Computed values

1. Mo at the Cu Σ11 (113) symmetric tilt GB with [1-10] tilt axis (fcc), Cu-site substitution at the loosest site, GB area per solute 0.85 nm²: r2SCAN (remark: this method missed its lab check) segregation energy from a substitutional site in bulk Cu (negative if bound) -0.19 eV
2. InGaZnO4 in the amorphous phase, O atom (of a hydroxyl; neighbours Zn at 2.00 Å (which has 4 O), Zn at 2.15 Å (4 O), In at 2.18 Å (6 O); H at 0.979 Å; 0.98 Å from the defect) at interstitial H (charge +1; as a hydroxyl; nearest metals Zn at 2.5 Å, Zn at 2.5 Å, In at 2.6 Å, Zn at 2.7 Å and Ga at 3.1 Å), 1 eV broadening applied, energy calibrant: measured ZnO peak: r2SCAN with a full core hole (remark: not checked against measurements; a learned potential made the glass; includes a lasting rearrangement of the glass) peak cross-section of the O K-edge absorption (1st of 2 peaks) 1.26 Mb, peak cross-section of the O K-edge absorption (2nd of 2 peaks) 1.30 Mb